crystal  space group  system  theory  calculated Eg^dir [eV]
AlBP₂  P3m1  -  WC  1.214
ZrNBr  -  ultrathin sheet, biaxially strained in plane by +1%  LDA  1.664